Within rigid-ion Morse (force field), Zr$_3$TiO$_8$ [I$\bar{4}$2m] (+1.6% equibiaxial strain in (001), other strain components zero) is found to have an energy relative to the unstrained cell of 11.18 meV/atom and a mean in-plane stress, positive in tension of 9.625 GPa.